{"formula": "one adsorbed Pt atom on a (110)-oriented Ta substrate compressed by 3% along both in-plane directions", "xc": "r2SCAN+rVV10", "shortest adatom–Ta bond length at the global-minimum site [Å]": 2.53, "Δz from the clean surface's topmost atom, at the most stable binding site [Å]": 1.89, "q_Bader at the most stable adsorption site [e]": -1.03, "adatom spin moment magnitude (Hirshfeld) at the preferred adsorption site [μ_B]": 0.00}